PBEsol on HSE06 geometries predicts that a C interstitial in 4H-SiC (space group P6₃mc, #186) (4H polytype, charge +1, spin 1/2, about C1 symmetry, nucleus: C with 1 C at 1.31 Å and 2 Si at 1.83 to 1.84 Å, part of the defect, 1.31 Å from the atom with the most spin) has a carbon-13 contact hyperfine coupling of 2.02 MHz, an anisotropic ¹³C HFC A_aniso (A∥ = A_iso + 2A_aniso) of 25.9 MHz and a spin density integrated over the atom's Voronoi cell of 0.236 electrons. DD-PBE0 on HSE06 geometries predicts that the H interstitial in cubic diamond (C) (charge 0, spin 1/2, about D3d symmetry, nucleus: C with 1 H at 1.13 Å and 3 C at 1.48 to 1.49 Å, with the most spin, mean of 2 alike) has a carbon-13 contact hyperfine coupling of 119 MHz, an anisotropic ¹³C HFC A_aniso (A∥ = A_iso + 2A_aniso) of 51.1 MHz and a spin density integrated over the atom's Voronoi cell of 0.332 electrons.